compound, symmetry, system, theory, remark, result
C15 TiCo2, "Fd-3m, #227", uniaxial strain ε = +3% along [001], SevenNet-0 (machine-learned potential), -, strain-induced change in total energy 3.564 meV per atom; σ_uniaxial (tensile > 0) 3.070 GPa
Ga2PAs, P-4m2, +2.25% shear strain between [110] and [001], MACE-MPA-0 (machine-learned potential), -, strain-induced change in total energy 1.776 meV per atom; shear stress σs 1.137 GPa
ordered Mg0.5Zn0.5O, "P3m1, #156", ε_biax = +1.5% in the (11-20) plane, rigid-ion Morse (force field), -, strain-induced change in total energy 2.399 meV per atom; average in-plane stress (tensile positive) 2.243 GPa
Mg2ZnO3, "P3m1, #156", ε_biax = -1.6% in the (0001) plane, rigid-ion Morse (force field), -, strain-induced change in total energy 2.906 meV per atom; average in-plane stress (tensile positive) -2.570 GPa
SbInNi2O6, "R3, #146", "biaxially strained by +3% in the (0001) plane, cell otherwise fixed", SevenNet-l3i5 (machine-learned potential), -, strain-induced change in total energy 23.65 meV per atom; average in-plane stress (tensile positive) 10.39 GPa
Ba2ZrTiO6, P4/mmm, +3% uniaxial strain along [110], RPBE, -, strain-induced change in total energy 8.028 meV per atom; σ_uniaxial (tensile > 0) 5.680 GPa
MnCo4Ni3, "P-4m2, #115", ε_biax = -1.6% in the (100) plane, MEAM (force field), -, strain-induced change in total energy 4.556 meV per atom; average in-plane stress (tensile positive) -4.197 GPa
WMoO6, P4mm, -1% biaxial strain in the (001) plane, DFT-PBEsol, -, strain-induced change in total energy 3.612 meV per atom; average in-plane stress (tensile positive) -3.987 GPa
ordered Sn0.5Si0.5C, "P63mc, #186", uniaxial strain ε = -1.5% along [0001], SCAN, doubtful: it includes the strain energy of another functional's geometry, strain-induced change in total energy 0.370 meV per atom
SnSb2Te4, -, "sheet, +3% uniaxial strain in its plane, at right angles to a shortest lattice vector", PET-MAD-S 1.6 (machine-learned potential), -, strain-induced change in total energy 3.417 meV per atom; uniaxial stress (tension positive) 1.547 N/m
InGaNAs, "P3m1, #156", uniaxial strain ε = -1.2% along [11-20], MACE-MPA-0 (machine-learned potential), -, strain-induced change in total energy 0.596 meV per atom; σ_uniaxial (tensile > 0) -0.794 GPa
ordered Mg0.5Cd0.5F2, "Cmmm, #65", ε_biax = +1.5% in the (010) plane, DFT-PBEsol, -, strain-induced change in total energy 3.754 meV per atom; average in-plane stress (tensile positive) 3.386 GPa
D019 trititanium aluminide, -, uniaxial strain ε = +1% along [0001], r2SCAN+rVV10, -, strain-induced change in total energy 0.993 meV per atom; σ_uniaxial (tensile > 0) 1.854 GPa
Ag3Cu3AlSn, Pm, +2.4% biaxial strain in the (001) plane, MACE-MPA-0 (machine-learned potential), -, strain-induced change in total energy 3.043 meV per atom; average in-plane stress (tensile positive) 1.411 GPa
ferroelectric LiTaO3, R3c, "+1% biaxial strain in the (0001) plane, other dimensions held", PET-MAD-S 1.6 (machine-learned potential), -, strain-induced change in total energy 1.770 meV per atom; average in-plane stress (tensile positive) 2.655 GPa
Nowotny–Juza lithium zinc phosphide, -, ε_biax = -1% in the (001) plane, PET-OMAD-S (machine-learned potential), -, strain-induced change in total energy 1.459 meV per atom; average in-plane stress (tensile positive) -1.548 GPa
MnFe3, "Pmm2, #25", ε_biax = +0.8% in the (010) plane, MEAM (force field), -, strain-induced change in total energy 1.174 meV per atom; average in-plane stress (tensile positive) 1.948 GPa
Cu2InGaSe4, I-4, "+3% biaxial strain in the (100) plane, other dimensions held", CHGNet 0.3.0 (machine-learned potential), -, strain-induced change in total energy 14.52 meV per atom; average in-plane stress (tensile positive) 3.042 GPa
anatase titanium dioxide, "I41/amd, #141", ε_biax = -0.75% in the (001) plane, Buckingham (force field), -, strain-induced change in total energy 1.728 meV per atom; average in-plane stress (tensile positive) -3.282 GPa
rhombohedral BTO, -, ε_biax = -1.6% in the (10-10) plane, DFT-PBE, -, strain-induced change in total energy 3.838 meV per atom; average in-plane stress (tensile positive) -2.728 GPa
InGa2PAs2, P3m1, +2% uniaxial strain along [11-20], GFN1-xTB (tight binding), -, strain-induced change in total energy 2.103 meV per atom; σ_uniaxial (tensile > 0) 1.390 GPa
Bi2Te3, R-3m, +1.5% biaxial strain in the (0001) plane, PET-OMat-S+D3(BJ) (machine-learned potential), -, strain-induced change in total energy 2.472 meV per atom; average in-plane stress (tensile positive) 0.778 GPa
Ga3AlO6, Cm, -1.5% uniaxial strain along [001], CHGNet 0.3.0 (machine-learned potential), -, strain-induced change in total energy 1.239 meV per atom; σ_uniaxial (tensile > 0) -2.607 GPa
ordered InP0.4As0.6, "Imm2, #44", ε_biax = +2% in the (010) plane, PET-MAD-S 1.6 (machine-learned potential), -, strain-induced change in total energy 7.448 meV per atom; average in-plane stress (tensile positive) 2.165 GPa